Within r2SCAN+U, Tl3Cd2NiF9 (space group P-3m1) is found to have a mean Bader charge (Tl) of 0.89 e, a mean Bader charge (Cd) of 1.50 e, a mean Bader charge (Ni) of 1.50 e and a mean Bader charge (F) of -0.79 e.